At the ωB97M-V//ωB97X-D3(BJ) level, the dissociation of SO⁻ into S and O⁻ in the gas phase (remark: not checked against measurements) shows a dissociation energy (T = 0 K) of 5.06 eV. At the ωB97M-V//ωB97X-D3(BJ) level, loss of O⁻ from gaseous SeOF2⁻ to give SeF2 (remark: not checked against measurements) shows a dissociation energy (T = 0 K) of 4.93 eV. At the ωB97M-V//ωB97X-D3(BJ) level, gas-phase fragmentation of the MoF2Cl3⁻ anion to MoFCl3⁻ and atomic fluorine (remark: not checked against measurements) shows a dissociation energy (T = 0 K) of 4.78 eV. At the ωB97M-V//ωB97X-D3(BJ) level, gas-phase fragmentation of the SiF2(NH2)⁻ anion to SiF(NH2)⁻ and atomic fluorine (remark: not checked against measurements) shows a dissociation energy (T = 0 K) of 6.57 eV. According to ωB97M-V//ωB97X-D3(BJ), the gas-phase dissociation RhS⁻ → Rh⁻ + S (remark: not checked against measurements; an atom's spin-orbit lowering may be too small) has a dissociation energy (T = 0 K) of 4.17 eV. According to ωB97M-V//ωB97X-D3(BJ), the gas-phase dissociation HfCl3Br⁻ → HfCl2Br⁻ + Cl (remark: not checked against measurements) has a dissociation energy (T = 0 K) of 5.10 eV. According to ωB97M-V//ωB97X-D3(BJ), CHClBrI⁻(g, loosely bound complex) → CClBrI(g) + H⁻(g) (remark: not checked against measurements) has a dissociation energy (T = 0 K) of 4.67 eV. According to ωB97M-V//ωB97X-D3(BJ), the gas-phase dissociation Ru(OMe)2⁻ → Ru(OMe) + OCH3⁻ (remark: not checked against measurements) has a dissociation energy (T = 0 K) of 3.38 eV. At the ωB97M-V//ωB97X-D3(BJ) level, the gas-phase dissociation IrCp(CO)(N2)⁺ → IrCp(N2) + CO⁺ (remark: not checked against measurements) shows a dissociation energy (T = 0 K) of 9.93 eV. At the ωB97M-V//ωB97X-D3(BJ) level, loss of Cl⁻ from gaseous HfHCl2⁻ to give HfHCl (remark: not checked against measurements; spin-contaminated) shows a dissociation energy (T = 0 K) of 2.76 eV. At the ωB97M-V//ωB97X-D3(BJ) level, the gas-phase dissociation GeF4(OMe2)⁺ (in loosely held pieces) → GeF3(OMe2) + F⁺ (remark: not checked against measurements) shows a dissociation energy (T = 0 K) of 12.59 eV. According to ωB97M-V//ωB97X-D3(BJ), the gas-phase dissociation PH2(OtBu)⁺ → PH2 + OtBu⁺ (rearranged) (remark: not checked against measurements) has a dissociation energy (T = 0 K) of 0.81 eV. According to ωB97M-V//ωB97X-D3(BJ), gas-phase fragmentation of the IrF3⁻ anion to IrF2⁻ and atomic fluorine (remark: not checked against measurements; a ground state's spin is unsure) has a dissociation energy (T = 0 K) of 3.43 eV. According to ωB97M-V//ωB97X-D3(BJ), Co(CO)(NO)(PH3)⁻(g) → Co(CO)(PH3)(g) + NO⁻(g) (remark: not checked against measurements; the double hybrid and the other functionals disagree; spin-contaminated) has a dissociation energy (T = 0 K) of 2.50 eV. At the ωB97M-V//ωB97X-D3(BJ) level, the gas-phase dissociation Hf(NEt2)4⁺ → Hf(NEt2)3⁺ (rearranged) + NEt2 (remark: not checked against measurements) shows a dissociation energy (T = 0 K) of 1.99 eV. According to ωB97M-V//ωB97X-D3(BJ), the gas-phase dissociation Zr(SiCl3)Cl3⁻ → ZrCl3 + SiCl3⁻ (remark: not checked against measurements) has a dissociation energy (T = 0 K) of 1.91 eV. According to ωB97M-V//ωB97X-D3(BJ), the gas-phase dissociation NFCl⁺ → NF⁺ + Cl (remark: not checked against measurements) has a dissociation energy (T = 0 K) of 3.60 eV. At the ωB97M-V//ωB97X-D3(BJ) level, the dissociation of OsO⁻ into Os and O⁻ in the gas phase (remark: not checked against measurements) shows a dissociation energy (T = 0 K) of 5.34 eV. At the ωB97M-V//ωB97X-D3(BJ) level, the gas-phase reaction MoOCl(NH2)⁻ → MoOCl⁻ + NH2 (remark: not checked against measurements; a ground state's spin is unsure) shows a dissociation energy (T = 0 K) of 3.77 eV. According to ωB97M-V//ωB97X-D3(BJ), the gas-phase dissociation ZnMe(NEt2)⁺ → ZnMe + NEt2⁺ (rearranged) (remark: not checked against measurements) has a dissociation energy (T = 0 K) of 0.97 eV. At the ωB97M-V//ωB97X-D3(BJ) level, the gas-phase dissociation RuCl2Br2⁻ → RuCl2Br + Br⁻ (remark: not checked against measurements) shows a dissociation energy (T = 0 K) of 2.72 eV. According to ωB97M-V//ωB97X-D3(BJ), the gas-phase dissociation Sr(O2CH)2⁺ (rearranged) → Sr(O2CH)⁺ + O2CH (remark: not checked against measurements) has a dissociation energy (T = 0 K) of 1.19 eV. At the ωB97M-V//ωB97X-D3(BJ) level, the gas-phase Cl-loss channel [RuFCl2]⁺ → [RuFCl]⁺ + Cl (remark: not checked against measurements; a ground state's spin is unsure) shows a dissociation energy (T = 0 K) of 2.43 eV. At the ωB97M-V//ωB97X-D3(BJ) level, the gas-phase dissociation GaH2(NH2)⁺ → GaH2 + NH2⁺ (remark: not checked against measurements) shows a dissociation energy (T = 0 K) of 5.91 eV.